{"compound": "bilayer of GaSe-type GaInS2 (S-In-Ga-S from the bottom) on SnS2 in AbC CaaC stacking", "system": "sites lettered from the bottom, anions in capitals, strained to a common lattice", "method": "optB86b-vdW", "remark": "not checked against measurements", "energy relative to AbC AbbA stacking [meV per unit cell]": 75.98, "vertical separation between the closest atomic planes of neighboring layers [Å]": 3.654, "electrostatic potential of the top vacuum region relative to the bottom one [mV]": 359.6}
{"compound": "bilayer of GaSe-type Ga2SSe (Se-Ga-Ga-S from the bottom) on HfS2 midway between AbC AbbA and AbC BccB stacking", "system": "sites lettered from the bottom, anions in capitals, strained to a common lattice", "method": "r²SCAN+rVV10", "remark": "not checked against measurements", "energy relative to AbC AbbA stacking [meV per unit cell]": 16.58, "vertical separation between the closest atomic planes of neighboring layers [Å]": 3.294, "electrostatic potential of the top vacuum region relative to the bottom one [mV]": -167.9}
{"compound": "a bilayer of GaSe-type Ga2SeTe (Te-Ga-Ga-Se from the bottom) on SnSe2 with its upper layer shifted 5/6 of the cell's long diagonal from AbC CaaC stacking", "system": "sites lettered from the bottom, anions in capitals, strained to a common lattice, AbC AbbA is at 1/3", "method": "r²SCAN+rVV10", "remark": "not checked against measurements; rough, as the gap is nearly or fully closed", "energy relative to AbC AbbA stacking [meV per unit cell]": 52.61, "vertical separation between the closest atomic planes of neighboring layers [Å]": 3.770, "electrostatic potential of the top vacuum region relative to the bottom one [mV]": -122.3}
{"compound": "bilayer of GaSe-type GaInS2 (S-In-Ga-S from the bottom) on SnSe2 in AbC CaaC stacking", "system": "sites lettered from the bottom, anions in capitals, strained to a common lattice", "method": "optB86b-vdW", "remark": "not checked against measurements; sensitive to the choice of valence shells", "energy relative to AbC AbbA stacking [meV per unit cell]": 80.05, "vertical separation between the closest atomic planes of neighboring layers [Å]": 3.696}
{"compound": "a bilayer of GaSe-type Ga2SSe (S-Ga-Ga-Se from the bottom) on PtSe2 in AbC BccB stacking", "system": "sites lettered from the bottom, anions in capitals, strained to a common lattice", "method": "LDA", "remark": "not checked against measurements", "energy relative to AbC AbbA stacking [meV per unit cell]": 12.00, "vertical separation between the closest atomic planes of neighboring layers [Å]": 3.007, "electrostatic potential of the top vacuum region relative to the bottom one [mV]": 283.8, "wavenumber of the rigid-layer shear mode [1/cm]": 13.9, "layer-breathing mode (LBM) frequency for rigid layers [1/cm]": 27.5}
{"compound": "bilayer of GaSe-type Ga2SSe (S-Ga-Ga-Se from the bottom) on SnS2 in AbC BccB stacking", "system": "sites lettered from the bottom, anions in capitals, strained to a common lattice", "method": "optB86b-vdW", "remark": "not checked against measurements; sensitive to the choice of valence shells", "energy relative to AbC AbbA stacking [meV per unit cell]": 3.93, "vertical separation between the closest atomic planes of neighboring layers [Å]": 3.058}